Compound  Symmetry  System  Functional  Remark  Result
α-GaN  -  complex formed by Ga-site Zn and Ga-site Al, charge 0, spin 1/2, about C1 symmetry, nucleus: N with 3 Ga at 1.95 Å and 1 Zn at 2.24 Å, with the most spin  HSE06  -  N_p↑ − N_p↓ in the atom's PAW sphere 0.394 electrons
c-BN:Si (F-43m) with Si_N on 6.25% of N sites, 5.3×10²¹ cm⁻³  -  non-SOC calculation, ordered array of charge-neutral dopants, undoped r2SCAN cell parameters, dopant point group -43m  LAK on r2SCAN geometries  not checked against measurements; another form is close in energy, and other methods may prefer it; its carriers are neither clearly free nor bound; the valence band edge is ill-defined  majority-spin VB edge shift (doped − undoped), lowest split level -0.802 eV; spectral weight, lowest split VBM level (majority spin) 56 %; energy shift on doping of the second-lowest component of the split valence band maximum in the majority-spin channel 1.888 eV; spectral weight of the second-lowest majority-spin level derived from the valence-band edge 37 %
Ga2O3 in the amorphous state  -  Ga atom (bonded to 5 O at 1.84 to 2.03 Å), pristine, quenched model 6  r²SCAN  such values missed their lab check; a learned potential made the glass; the sign means little, as η is near 1  gallium-71 quadrupolar coupling C_Q -25.3 MHz; electric field gradient asymmetry parameter 0.93
orthorhombic TiSi  Pnma, #62  one P atom captured by the Si monovacancy  PBEsol on rescaled r2SCAN geometries  not checked against measurements  log₁₀(N_vac/N_host) for a trapped P fraction of 0.5 at T = 100 °C -83.9; log₁₀(N_vac/N_host) for a trapped P fraction of 0.5 at T = 400 °C -46.7; log₁₀(N_vac/N_host) for a trapped P fraction of 0.5 at T = 800 °C -29.4
gaseous WBr2I3  -  -  ωB97M-V//ωB97X-D3(BJ)  -  spin multiplicity of the ground state 2
zinc-blende BN  -  B-site Mg, total magnetization (μB): 1 for q = 0, 0 for q = -1  r²SCAN  depends on the cell's size; this method missed its lab check  (0/−) acceptor level above the valence band 0.38 eV; (0/−) acceptor level below the conduction band 4.62 eV
cubic SiC  F-43m, #216  Ga_Si substitutional defect at a 30° Shockley partial with C core, Burgers vector 1/6⟨112⟩, line along ⟨110⟩, glide plane (111), core structure: glide set, with its core atoms paired along the line, one defect per 12.3 Å of line  r²SCAN  -  shortest bond length of Ga at the dislocation core in the -1 charge state 2.03 Å; Löwdin charge on Ga at the dislocation core in charge state -1 0.52 e; distance from the dislocation core center to the most stable site, q = -1 1.7 Å; excess Voronoi volume of its most stable site in the clean dislocation core, for charge state -1 10.6 %
Mg at the Ir(111)/TiN(111) coincidence interface with N-terminated TiN  -  preferred interstitial site, one solute in every 1.02 nm², 16:13 surface cells coincident, 13.9° twist, TiN lattice strained by 0.8% and 0.8%  r²SCAN  not checked against measurements; an idealized interface, with no sites tried inside the TiN  segregation energy relative to a substitutional site in bulk Ir (negative = favorable segregation) -1.44 eV
a-Si2N2O terminated by NH2 (1.7 nm⁻²), OH (3.4 nm⁻²) and NH (3.4 nm⁻²)  -  Br atom (no bond to the surface; accepting 3 H bonds from N, accepting an H bond from O) of reacted HBr (split into Br (with no bond to the surface) and H (on N)), surface coverage 0.85 nm⁻²  PBEsol ΔSCF on r2SCAN+rVV10 geometries  its lab check passed, but had no case like this; one small patch, and a learned potential made the glass; the surface is metastable, as it has a lower form; other products may be lower  Br 3d5/2 binding energy (referenced to the vacuum level of the adsorbate-free surface, calibrated to one measured line) 72.49 eV
bare Rh(111) surface  -  band of the wag of CH2 bonded to C and two Rh (one mode per cell) at the reacting site before the step Et* + H* → C2H6 (earlier: C2H6 dissociates at a bond to H), cell area 1.0 nm²  GGA-PBEsol  such values missed their lab check in r2SCAN+rVV10  harm. freq. 1164 1/cm
layered hexagonal (held flat) AlN with Ga on 12.5% of the cation sites and Lu on 12.5% of the cation sites  -  stress-free, one quasi-random Al36Ga6Lu6N48 cell  r²SCAN  not checked against measurements  E − E_wz 239.8 meV per formula unit
shorted FeCAP made of (001)-oriented Pca21 HfO2 and Mo(110) electrodes  -  8 cation planes thick, bcc Mo strained to fit the film, abrupt single-domain model, polarization counted from cubic fluorite, with 1/2 O added and 1/2 H added for each outermost cation at its top interface, polarized away from the top interface  PBEsol with a finer k-mesh on r2SCAN+rVV10 geometries  the same calculation in HSE06 missed its lab check  electron injection barrier at the electrode from which the polarization points away 1.64 eV; electron barrier height for polarization directed toward the interface 2.10 eV; hole injection barrier at the electrode from which the polarization points away 2.75 eV; φ_Bp at the interface where P points from the film into the electrode 2.30 eV
baddeleyite-type HfO2 (P21/c) containing compensating V_O on 1.56% of the O sublattice and 6.25% Y (cation basis) that fills in turn neighboring cation planes whose normal is the polar phase's b axis  -  σ = 0, Hf30Y2O63 supercell  LDA  -  mean static dielectric constant at fixed strain 17.3; smallest eigenvalue of the static ε_r tensor at zero strain change 14.3; intermediate principal clamped static permittivity ε^S 18.0; maximum principal value of the clamped static dielectric tensor (constant strain) 19.5
reaction TiCl4* → TiCl3* + Cl* on Al-terminated γ-TiAl(110) precovered with 3.7 CH3CH(CH2)CH3 per nm²  -  surface cell area 1.37 nm²  r2SCAN+rVV10//rev-vdW-DF2  the same calculation in rev-vdW-DF2 missed its lab check on clean surfaces' barriers; the barrier may be too high, as the path starts above the reactants' lowest state; the surface itself rearranges; the layer rearranges into a higher form than its reference, and a lower one may exist; may include a further rebuilding of the surface; the slab's lower magnetic state isn't used  transition-state energy relative to that on the clean surface, both referenced to the gas phase 1.63 eV
Si-Si bond oxidation step with ClO⁻(aq) for SiHF-Si on a (100)-like edge of a ten-atom cage cluster cut from bulk Si and terminated with H  -  multistep oxidation in 1 M etchant with 3 extra explicit solvent waters  ωB97M-V/C-PCM//B3LYP-D4  this method missed its lab check; only the oxidant's O transfer was searched, and its Cl transfer may be much faster  overall free-energy barrier ΔG‡ (25 °C, largest climb from the reactants or any earlier minimum) 36.6 kJ mol⁻¹; log10 of the reaction rate per bond in 1/s from the Eyring equation at 25 °C with 1 M etchant 6.4
shorted FeCAP made of (001)-oriented Pca21 ZrO2 and W(110) electrodes  -  8 cation planes thick, bcc W strained to fit the film, abrupt single-domain model, polarization counted from cubic fluorite, with 1/2 O removed and 1/2 F added for each outermost cation at its top interface, at the top electrode  TASK on r2SCAN+rVV10 geometries  the same calculation in r2SCAN+rVV10 missed its lab check; includes any change in the interface's bonding  n-type Schottky barrier for P away from the electrode relative to P toward it -0.17 eV